Simulation summary

[LDA] Hf2Zr2TiSe10 [P3m1], neutral Zr-on-Hf antisite (site 1 of 2), 45-atom cell: calculated HOMO-LUMO gap = 0.000 eV
[LDA] Ca6Sn2NF [Fm-3m], neutral Ca interstitial, 30-atom cell (remark: doubtful: a missing or small moment may come from starting with too little spin, or none): total spin moment ms of the cell = 0.000 μB, largest on-site spin moment = 0.000 μB
[TM] MgRhSb [F-43m], In dopant on a Mg site, 1 in 8: mean density of states in a window of roughly ±0.4 eV centred on EF = 0.569 states/eV per atom
[PET-MAD-S 1.6 (machine-learned potential)] Cu4Al4S4TeSe3 [Pm]: Hill-averaged shear modulus GH = 27.83 GPa, VRH Young's modulus = 73.50 GPa, frequency of the highest optical mode at Γ in the computed cell = 440.7 cm-1, formation energy referenced to the Ama2 phases of CuAlSTe and CuAlSSe = 11.26 meV/atom, isotropic Poisson ratio (VRH) = 0.321, longitudinal sound speed in the polycrystalline material = 4.942 km/s
[r2SCAN] W5Mo4 [I4/mmm]: mean density of states in a window of roughly ±0.4 eV centred on EF = 0.496 states/eV per atom
[HSE06] Sc2Zn3Si [Fmmm], neutral Zn vacancy (site 1 of 2), 36-atom cell: mean density of states in a window of roughly ±0.4 eV centred on EF = 0.415 states/eV per atom
[PBEsol] Fe3Al2Si3 [P-1], Ta substituting for Fe (12-fold site), 1 in 12: substitutional energy = 3.36 eV
[PBEsol] SiGe7 [Amm2]: frequency of the highest optical mode at Γ in the computed cell = 394.6 cm-1, mixing energy relative to Si and Ge in the I4/mmm structure = 7.494 meV/atom
[EAM (force field)] WAgCu [I4mm]: frequency of the lowest Γ-point optical mode (negative values denote imaginary frequencies) = 98.20 cm-1
[MEAM (force field)] Co2Pd3 [R-3m]: Hill-averaged shear modulus GH = 67.74 GPa, VRH Young's modulus = 184.0 GPa, c11 = 314.3 GPa, c12 = 165.6 GPa, c13 = 158.6 GPa, c33 = 349.4 GPa
[HSE06] fcc Ni, In substitutional, 1 in 27 (remark: doubtful: it includes the strain energy of another functional's geometry): substitutional energy = -1.20 eV
[PET-OMat-S+D3(BJ) (machine-learned potential)] SiC [P3m1], Rh dopant on a Si site (site 5 of 5), 1 in 20: substitutional energy = 4.22 eV
[PBEsol] NiF3 [R-3], (11-20)-oriented surface, 12.0 Å film: mean distance to the closest neighbouring atom = 1.821 Å, slab thickness between the outermost nuclei = 11.71 Å, minimum atomic pair distance r_min = 1.719 Å
[WC] Hf5Te4 [I4/m], I dopant on a Te site, 1 in 12: mean density of states in a window of roughly ±0.4 eV centred on EF = 0.560 states/eV per atom
[r2SCAN] MgLaAgSi2 [I-4m2], (100)-oriented surface, 8.5 Å film: E_vac − EF = 3.68 eV
[r2SCAN+rVV10] CrOF3 [P41], V substituting for Cr, 1 in 8: total spin moment ms of the cell = 7 μB, largest on-site spin moment = 0.929 μB